Simulation summary

compound  symmetry  system  theory  remark  result
wurtzite-derived Zn2PN3  -  temperature: 300  Boltzmann equation in the hybrid HSE06  -  average lattice thermal conductivity at 300 K from the Boltzmann transport equation (HSE06) 29.36 W/m-K; lattice thermal conductivity along the least conductive direction at 300 K (BTE, HSE06) 26.46 W/m-K; κL anisotropy (max/min) at 300 K from the HSE06 phonon BTE 1.23; average phonon linewidth as a percentage of frequency at 300 K from a BTE calculation at the HSE06 level 1.07 %; relative coherence contribution to the lattice thermal conductivity at 300 K (BTE, HSE06) 0.65 %
scandium hafnium nitride Sc8HfN6  R-3  -  r2SCAN  -  room-temperature resistivity 24.0 μΩ cm
MoP2 (molybdenum diphosphide)  Cmc21  -  r²SCAN+rVV10  -  ħω_p,a 2.06 eV; plasma energy along the b direction 1.83 eV; ħω_p,c 2.40 eV; highest Drude plasma frequency along any direction 2.40 eV
SbTe3  P4/mmm  -  r²SCAN+rVV10  -  average volume per atom 31.3 A^3/atom
indium gallium oxide In3GaO6  Ia-3  -  r²SCAN+rVV10  -  mean refractive index change per unit pressure -4.14 10⁻³ per GPa; highest photoelastic stress coefficient 3.43 per TPa; largest longitudinal-mode acousto-optic figure of merit 2.65 10⁻¹⁵ s³/kg; highest value of the Brillouin figure n⁷p²/(ρv) 79.7 10⁻⁹ m² s/kg
strontium lanthanum selenide SrLa2Se4  I-42d  -  r2SCAN  -  ΔHf -2.36 eV per atom
scandium neptunium oxide Sc6NpO12  R-3  -  an independent-particle absorption spectrum (r²SCAN, shifted to HSE06's gap)  0.72 eV above the gap  absorption onset (α = 1 μm⁻¹) 4.74 eV
Al4SiO8  C2/m  -  Boltzmann equation in r²SCAN+rVV10  -  Wigner coherence term as a fraction of the total lattice thermal conductivity at 300 K (r2SCAN, Boltzmann transport) 1.98 %; κL anisotropy (max/min) at 300 K from the r²SCAN phonon BTE 2.41; lattice thermal conductivity along the least conductive direction at 300 K (BTE, r2SCAN) 17.78 W/m-K; mean fractional phonon linewidth at T = 300 K from r²SCAN Boltzmann transport calculations 0.98 %; orientation-averaged phonon thermal conductivity at 300 K from r²SCAN Boltzmann transport calculations 28.89 W/m-K; r²SCAN+rVV10 κl,avg at T = 300 K and grain size d = 20 nm 10.09 W/m-K
Dy-Cu-Sn compound DyCuSn  P63mc  -  r2SCAN  -  average volume per atom 21.3 A^3/atom
potassium hafnium oxide K4Hf5O12  P-3m1  temperature: 300, mass of: K, mass: 132.9  Boltzmann equation in r²SCAN, with K's mass set to 132.9  -  relative coherence contribution to the lattice thermal conductivity at 300 K (BTE, r2SCAN, one element's mass changed) 15.94 %; four-phonon contribution to the total scattering rate of heat-carrying phonons at 300 K with one element's mass modified (BTE, r2SCAN) 9.2 %; phonon mean free path at 50% cumulative lattice thermal conductivity at 300 K (BTE, r2SCAN, one element's mass changed) 18.8 nm; r2SCAN phonon thermal conductivity in the a direction at 300 K from Boltzmann transport theory with one element's mass artificially altered 3.67 W/m-K; b-axis lattice thermal conductivity at 300 K (BTE, r2SCAN) with the atomic mass of one element changed 3.67 W/m-K; phonon thermal conductivity in the c direction at 300 K from the BTE with r2SCAN force constants and one element assigned a different mass 2.18 W/m-K
Na2WO4  Fd-3m  -  AMSET without the carriers' screening of phonons (r²SCAN's bands fitted to HSE06's, with spin-orbit coupling)  -  electron mobility at 600 K (AMSET) 0.0 cm² V⁻¹ s⁻¹; peak n-type thermoelectric power factor S²σ at 600 K from AMSET 1.3 μW/(cm K²); n-type Seebeck coefficient S (10¹⁹ cm⁻³, 600 K, AMSET) -645 uV/K; zT_max (n-type, 600 K, assumed κ_lat) 0.08; AMSET electron mobility along the second-best axis at 600 K 0.0 cm² V⁻¹ s⁻¹; electron POP scattering rate at 600 K (undoped crystal) 120.1 per ps
Sb3Te2Se2  C2/m  -  r²SCAN+rVV10  -  ΔHf -0.13 eV per atom
Fe3Pt4Ga  P4/mmm  -  r2SCAN  -  theoretical bandgap 0.00 eV
ZnIn2TeSe3  P2/m  -  r²SCAN+rVV10  -  net magnetization 0.00 μB per atom
Hf4CN3  R-3m  -  Eliashberg theory (on r²SCAN's linear response, with PBEsol's spin-orbit correction)  -  ξ_clean (r²SCAN, incl. spin-orbit coupling correction, if any) 120 nm; r2SCAN λ⟨ω²⟩ with spin-orbit correction where applied 1062 meV²; α²F-weighted log-average phonon energy from r2SCAN, including any correction for SOC 25.5 meV
Ga4SnSb2Te  I-42m  -  Boltzmann equation in r²SCAN  -  Wigner coherence term as a fraction of the total lattice thermal conductivity at 300 K (r2SCAN, Boltzmann transport) 0.99 %; κL anisotropy (max/min) at 300 K from the r²SCAN phonon BTE 1.12; lattice thermal conductivity along the least conductive direction at 300 K (BTE, r2SCAN) 12.64 W/m-K; mean fractional phonon linewidth at T = 300 K from r²SCAN Boltzmann transport calculations 0.71 %; orientationally averaged κ_lat at 300 K from r2SCAN 13.7 W/m-K
N2S3O  P212121  -  r²SCAN+rVV10  -  shear modulus μ 5 GPa; Young modulus 14 GPa
BaCu(AsO4)F  P212121  temperature: 300, mass of: As, mass: 31.0  Boltzmann equation in r²SCAN+U, with As's mass set to 31  -  mean relative phonon linewidth at 300 K (BTE, r2SCAN+U, one element's mass changed) 3.99 %; κC/(κP + κC) at T = 300 K (phonon BTE, r2SCAN+U, mass substitution on one element) 28.33 %; four-phonon scattering fraction for heat-carrying phonons at 300 K (BTE, r2SCAN+U, one element's mass changed) 14.3 %; Λ50 at 300 K (phonon BTE, r2SCAN+U, mass of one element changed) 17.4 nm
Zn2Ge2AsP3  C2  -  r2SCAN  -  average volume per atom 20.5 A^3/atom
Cu2InGaTe4  I-4  -  r2SCAN  -  shear modulus μ 25 GPa; Young modulus 64 GPa
Zn2Si2SbAs3  C2  -  r2SCAN  -  average volume per atom 22.9 A^3/atom
VSi2O6  C2/c  -  r²SCAN+U  -  average volume per atom 11.4 A^3/atom
lutetium palladium silicide LuPd2Si  Pnma  (110) surface  r2SCAN  -  surface energy 1.50 J m-2
cesium sodium titanium oxide CsNaTiO3  Cmcm  -  r²SCAN+rVV10  -  density 4.50 g/cm3; signed distance to the hull of all other phases (positive above) -11 meV per atom; cohesive energy per atom 5.26 eV per atom
Li2TiTeO6  Pnn2  -  the Bethe-Salpeter equation (on r²SCAN's bands)  -  lowest singlet exciton binding energy from the Bethe–Salpeter equation 0.848 eV; singlet–triplet exchange splitting of the lowest exciton 120.2 meV; energy of the first non-dark singlet exciton relative to the lowest singlet 0.000 meV
Cs2CoO3  Cmce  -  r²SCAN+U  -  shear modulus μ 15 GPa; Young modulus 38 GPa
SrLaMgTaO6  Pc  (10-1) surface  r2SCAN  -  surface energy 1.43 J m-2
Mn10Ge3Si3  P-62m  -  r2SCAN  -  maximum on-site magnetic moment 3.36 Bohr magnetons; μ_0M_s 1.60 T; absolute DOS spin polarization at EF 14 %; energy advantage of parallel spin alignment over the best alternative arrangement 47 meV per magnetic atom
titanium tin oxide TiSn9O20  C2/m  -  r2SCAN  -  lattice thermal conductivity along the most conductive direction at 300 K (BTE, r2SCAN) 28.09 W/m-K
InVO4 (indium vanadate)  Cmcm  -  HSE06, of the electrons alone, at long wavelengths  -  birefringence magnitude 0.051; RI 1.907
wurtzite beryllium selenide  -  -  full matrix elements in PBEsol, on HSE06's bands  -  full-matrix-element hole mobility 320 cm² V⁻¹ s⁻¹
Li6WN4  P42/nmc  -  HSE06+D3  -  average volume per atom 9.2 A^3/atom